Computed values

With HISS + one-dimensional multiphonon theory with HSE06 coupling, we obtain for a pair made of Y on the Zr site and interstitial H in HfO$_4$Zr (Pc) (total spin moment of 1 μB in the -1 charge state and 0 μB in the -2 charge state, with a metastable structure in the -1 charge state) (remark: one charge is never the lowest (negative U); such values missed their lab check badly, and real capture can be far faster) a σ$_n$(T = 300 K) for direct multiphonon capture of an electron at a defect of charge -1 of 1.2e-18 cm².